| Crystal | System | Theory | Remark | log10(k<sub>f</sub>/s⁻¹) at 200 °C | log10(k<sub>f</sub>/s⁻¹) at 300 °C | log10(k<sub>f</sub>/s⁻¹) at 400 °C |
|---|---|---|---|---|---|---|
| O<sub>2</sub>* → 2O* step on Ru(10-15) precovered with 2,3-dimethylbutadiene (dmbd) at 1.2 per nm² | 1.69 nm² cell, dmbd: 2,3-dimethylbutadiene | harmonic transition-state theory on r2SCAN+rVV10//rev-vdW-DF2 | the same calculation in rev-vdW-DF2 missed its lab check on clean surfaces' barriers; an adsorbed state may be short-lived; it may split as it lands | 12.7 | 12.8 | 12.8 |
| reaction Rh(C2H4)2(acac)* → Rh(C2H4)2* + acac* on Rh(211) precovered with 11.2 H per nm² | 1.78 nm² cell, acac: acetylacetonate | harmonic transition-state theory on RPBE//rev-vdW-DF2 | may be too fast, as any rise to the separated fragments isn't counted; the reactant is unbound in this method, so this means little | 9.5 | 10.3 | 10.9 |